polar o-phase (Pca21) Hf0.5Zr0.5O2 (011) film with 8 layers of metal ions and vacuum on both sides, polar axis c, Hf and Zr in alternate planes, at +3% biaxial strain, bare, faces named by its polarization as cut; r2SCAN+rVV10 (remark: this method missed its lab check; the film left that phase as it relaxed, and what it became depends on the search); change from the bulk in the spacing between cation layers 7 and 8 (counted from the polarization's positive face) -40.5 %